Calculated properties

Compound	Symmetry	System	Theory	Remark	Activation energy of diffusion at a fixed vacancy concentration [eV]
NbN	P-6m2, No. 187	vacancy-assisted beryllium migration, substituting for Nb, as a complex with a vacant Nb site	r²SCAN	this method missed its lab check	1.38
Ni2Si	Pnma, No. 62	vacancy-assisted calcium migration, Ni sublattice, paired with V_Ni, lattice parameters b < a < c	PBEsol on r²SCAN geometries	the same calculation in r2SCAN missed its lab check; an upper bound	1.24
NiAl	Pm-3m, No. 221	vacancy-assisted hafnium migration, from substitutional Hf on the Ni sublattice plus an Ni vacancy, the most stable pair having Hf on an Al site	RPBE on r²SCAN geometries	the same calculation in r2SCAN missed its lab check; an upper bound	2.09
Ta2C	P-3m1	Y migration by the vacancy mechanism, on Ta's site, paired with a vacancy of Ta	r²SCAN	this method missed its lab check	3.15
TiB2	P6/mmm, No. 191	vacancy-assisted zinc migration, substituting for Ti, as a complex with a vacant Ti site	r²SCAN	this method missed its lab check; may not be converged with the cell's size; an upper bound	5.17
TaSi2	P6222	La migration by the vacancy mechanism, on Si's site, paired with a vacancy of Si	optB86b-vdW on r²SCAN geometries	the same calculation in r2SCAN missed its lab check	0.05
TiSi	Pnma	Sb migration by the vacancy mechanism, on Si's site, paired with a vacancy of Si, axes b < c < a	RPBE on r²SCAN geometries	the same calculation in r2SCAN missed its lab check	2.59
Ti2N	P4_2/mnm, No. 136	vacancy-assisted chromium migration, substituting for Ti, as a complex with a vacant Ti site	PBEsol on r²SCAN geometries	the same calculation in r2SCAN missed its lab check	2.55
MoN	Pnma, No. 62	vacancy-assisted indium migration, on the Mo site, paired with a V_Mo, axes b < c < a	PBEsol on r²SCAN geometries	the same calculation in r2SCAN missed its lab check; the perfect host can distort, which makes this less sure; a structure wasn't relaxed in its final electronic state	2.68
IrSi	Pnma	Rh migration by the vacancy mechanism, on Ir's site, paired with a vacancy of Ir, axes b < a < c	optB86b-vdW on r²SCAN geometries	the same calculation in r2SCAN missed its lab check; an upper bound	2.65
NbAl3	I4/mmm, No. 139	vacancy-assisted iron migration, substituting for Al, as a complex with a vacant Al site	RPBE on r²SCAN geometries	the same calculation in r2SCAN missed its lab check	1.11
Ni2Al3	P-3m1, No. 164	vacancy-assisted iron migration, substituting for Ni, as a complex with a vacant Ni site	optB86b-vdW on r²SCAN geometries	the same calculation in r2SCAN missed its lab check; the whole cell distorts, so it may depend on the cell's size	2.61
V2N	P-31m, No. 162	vacancy-assisted molybdenum migration, V-site substitutional–vacancy pair, vacancy also on the V site	RPBE on r²SCAN geometries	the same calculation in r2SCAN missed its lab check; a lower path may be missing	2.36
MoP	P-6m2, No. 187	vacancy-assisted lanthanum migration, substituting for Mo, as a complex with a vacant Mo site	RPBE on r²SCAN geometries	the same calculation in r2SCAN missed its lab check; a structure wasn't relaxed in its final electronic state; a saddle isn't fully relaxed; an upper bound	3.30
CoSi2	Fm-3m, No. 225	vacancy-assisted hafnium migration, from substitutional Hf on the Co sublattice plus an Co vacancy, the most stable pair having Hf on an Si site	PBEsol on r²SCAN geometries	the same calculation in r2SCAN missed its lab check; a structure wasn't relaxed in its final electronic state; an upper bound	1.68
VN	P-6m2, No. 187	vacancy-assisted potassium migration, V-site substitutional–vacancy pair, vacancy also on the V site	RPBE on r²SCAN geometries	the same calculation in r2SCAN missed its lab check; a structure wasn't relaxed in its final electronic state	1.63